At the harmonic transition-state theory on RPBE//rev-vdW-DF2 level, the reaction TiCpCl3* → TiCpCl2* + Cl* on Al-terminated Al3Ti(110) precovered with 2.9 CH3CH(CH2)CH3 per nm² (periodic surface cell of 1.4 square nanometres) (remark: the layer rearranges into a higher form than its reference, and a lower one may exist; the search may have missed a lower arrangement of the layer; any barrier to entering the layer is left out; may be too fast, as any rise to the separated fragments isn't counted) shows a log10 of the probability of reaction per impinging gas molecule at 300 °C, provided the layer does not block it of -23.7.
At the HSE06 level, Pt$_\text{Y}$ in rhombohedral YOF shows a nearest-neighbor Pt-O distance (charge state +3) of 1.80 Å, a Pt dopant offset from the lattice site at q = +3 of 0.28 Å, a nearest-neighbor Pt-O distance (charge state +2) of 1.87 Å, a Pt dopant offset from the lattice site at q = +2 of 0.29 Å, a nearest-neighbor Pt-O distance (charge state +1) of 1.96 Å and a Pt dopant offset from the lattice site at q = +1 of 0.30 Å.
According to r2SCAN, Mg on Hf's site next to Nb on Hf's site in monoclinic HfO2 (space group P21/c) (charge -1, atom: Nb with 7 O at 1.87 to 2.27 Å, part of the defect) has a QTAIM atomic charge of Nb in the ground state of 2.81 e.
At the LAK on r²SCAN geometries level, an In atom (neighbours O at 2.05, 2.06, 2.08, 2.12 and 2.57 Å; nearest metal In at 3.04 Å; 2.8 Å from the defect) at an O vacancy with one H 2.8 Å away (charge 0; as H on metal; the missing O was bonded to 1 In and 2 Ga; the metals nearest to the vacant site are Ga at 2.1 Å, In at 2.2 Å, Ga at 2.6 Å, In at 2.8 Å and Ga at 3.2 Å) in a-InGaO (In:Ga = 1:5) (remark: not checked against measurements; a learned potential made the glass; the isotropic part lacks core polarization; this form is never the stable one in HSE06) shows an A$_{iso}$(¹¹⁵In) of 561 MHz, a principal hyperfine parameter A$_{ii}$ of ¹¹⁵In (smallest in magnitude) of 536 MHz, a ¹¹⁵In HFCC (intermediate-magnitude principal component) of 540 MHz and a principal hyperfine parameter A$_{ii}$ of ¹¹⁵In (largest in magnitude) of 607 MHz.
At the RPBE level, an intact Si–O bond near the interface between HfSiO$_4$ and Si(001) (0.1 Å into the Si from interface 1, the upper (001) face of Si against HfSiO4, total charge 0, reaction: among the atoms of Si-O + H2O, a step that breaks O-H and forms Si-O and O-H) (remark: one path at one site in one model; not checked against measurements) shows an energy difference between final and initial states, E$_f$ − E$_i$ of 1.09 eV.
At the LAK on r²SCAN geometries level, a Zn atom (neighbours O at 1.90, 1.92 and 1.94 Å; nearest metal Zn at 2.77 Å; 2.52 Å from the defect) at an O vacancy (charge +2; the missing O was bonded to 2 In and 1 Zn; nearest metals In at 2.2 Å, In at 2.3 Å, Zn at 2.5 Å, Zn at 2.9 Å and Ga at 3.5 Å) in amorphous In-Ga-Zn oxide (In:Ga:Zn = 2:1:2) (remark: such values missed their lab check; a learned potential made the glass) shows a ⁶⁷Zn NQCC (C_Q) of 52.6 MHz and an asymmetry parameter η of the electric field gradient tensor of 0.12.
At the r²SCAN+rVV10 level, an MFM capacitor at V = 0 (film: Pca21 Hf$_{0.5}$Zr$_{0.5}$O$_2$ (001), both electrodes: Ti (0001)) (8 cation planes thick, ordered alloy, hcp Ti strained to fit the film, abrupt single-domain model, polarization counted from cubic fluorite, at the interface that the polarization points away from) (remark: not checked against measurements; the film became distorted at an interface) shows an areal density of Zr(film)–Ti(electrode) contacts of 12.6 per nm², a length of the shortest contact between zirconium in the film and titanium in the electrode of 2.96 Å and an average length of interfacial contacts between Zr atoms of the film and Ti atoms of the electrode of 3.35 Å.
At the DD-PBE0 on HSE06 geometries level, Cd$_\text{Sn}$ in rutile SnO$_2$ (charge state 0, spin S = 1, roughly D2h local symmetry) (remark: such values missed their lab check; not corrected for spin contamination; values under 150 MHz may be the supercell's) shows a spin-spin contribution to the zero-field splitting D of -954 MHz and a magnitude of the zero-field splitting parameter E (spin-spin contribution only) of 8 MHz.
At the harmonic transition-state theory on RPBE//rev-vdW-DF2 level, the bond scission of adsorbed CHOH that gives COH* and H* on rhodium (100) shows a log₁₀ of the forward rate constant k$_f$ (s⁻¹) at 200 °C of 11.0, a log₁₀ of the forward rate constant k$_f$ (s⁻¹) at 300 °C of 11.4, a log₁₀ of the forward rate constant k$_f$ (s⁻¹) at 400 °C of 11.7 and a 300 °C reverse rate constant per site at unit coverages, log10(k/s⁻¹) of 4.1.
At the HSE06 on r²SCAN geometries level, an In atom (neighbours O at 2.10, 2.10, 2.31, 2.32 and 2.48 Å; H at 1.85 Å; nearest metal In at 3.25 Å; 1.85 Å from the defect) at an O vacancy holding one H (charge +1; as H on metal; the missing O was bonded to 4 In; nearest metals In at 2.3 Å, In at 2.4 Å, In at 2.5 Å, In at 2.5 Å and In at 3.0 Å) in amorphous form of In$_2$O$_3$ (remark: such values missed their lab check, which had only other elements; a learned potential made the glass; the sign means little, as η is near 1) shows a ¹¹⁵In NMR quadrupolar coupling parameter C_Q of 274 MHz and an asymmetry parameter η of the electric field gradient tensor of 0.93.
According to ωB97M-V/C-PCM//B3LYP-D4, the aqueous-phase oxidation of the germanium–silicon bond in Ge(SiH$_3$)$_3$-SiH$_3$ (a model cluster for SiGe) using H$_2$O$_2$ as the oxidant along with HCl (extra explicit H2O: 3, etchant: 1 M and preassociated, oxidation: single-step) (remark: this method missed its lab check; ωB97M-V's barriers for Ge and SiGe are far above those from measured etch rates) has a maximum Gibbs energy rise from the reactants or any minimum to a later transition state at 25 °C of 139.1 kJ mol⁻¹ and a log10 of the per-bond transition state theory rate in s⁻¹ at 25 °C with 1 M preformed etchant complex of -11.6.
According to PBEsol, a (001) superlattice composed of the perovskites BaTiO$_3$ and BaZrO$_3$ (1/1 superlattice, fully relaxed, space group Amm2) (remark: not checked against measurements; its symmetry isn't settled; a negative frequency is imaginary) has a softest optical mode frequency at Γ (40 atoms per cell, LO-TO splitting not included) of -26 cm-1 and a frequency of the highest zone-center optical mode (40 atoms per cell, no LO/TO splitting) of 812 cm-1.
At the r2SCAN level, an In atom (bonded to 5 O; 2.73 Å from the defect) at interstitial H (charge +1; as a hydroxyl; nearest metals Zn at 2.3 Å, In at 2.7 Å, Zn at 2.8 Å, In at 2.9 Å and Zn at 3.0 Å) in a-InZnO (In:Zn = 1:2) (remark: not checked against measurements; a learned potential made the glass; includes a lasting rearrangement of the glass; without the cell's charged background, about 0.2 eV higher per unit of positive charge; with the core hole its sign may differ) shows an initial-state In 1s core-level shift (CLS) from the mean In binding energy in the defect-free film of -0.01 eV and a ΔE$_B$(In 1s, initial state) with respect to the same site in the defect-free cell of 0.31 eV.
According to r2SCAN, Mn$_\text{Hf}$ in zircon-type HfSiO$_4$ (total spin moment of 3 μB in the 0 charge state and 4 μB in the -1 charge state) has a mass-weighted lattice relaxation ΔQ between the 0 and -1 charge states of 2.52 amu^½ Å and a largest atomic displacement between the 0 and -1 charge states of 0.24 Å.
At the rev-vdW-DF2 level, tricarbonyl(1,3-cyclohexadiene)ruthenium adsorbed on Mo(110), with half a layer of O in threefold hollows (2×1) (adsorbed as the whole molecule, 0.89 per square nanometre) (remark: not checked against measurements; a bond of the surface opens) shows an adsorbate binding energy E$_b$ (more negative = stronger binding) of -1.93 eV.
According to PBEsol ΔSCF on r²SCAN geometries, the Zr$_\text{Al}$–Ge$_\text{Al}$ pair in α-Al$_2$O$_3$ (charge -2, atom: Ge with 3 O at 2.03 to 2.04 Å and 1 Al at 2.48 Å, part of the defect) (remark: such values missed their lab check) has a Ge 2p XPS chemical shift vs. Ge on the Al site (q = +1) of -4.73 eV.